First-principles data

When the GaAs/Cd0.0625Zn0.9375Se heterojunction on a (110) GaAs substrate is calculated with HSE06 + SOC, the hole barrier from the first layer into the second is 0.915 eV, the calculated first layer's gap is 1.30 eV and the calculated second layer's gap is 2.23 eV.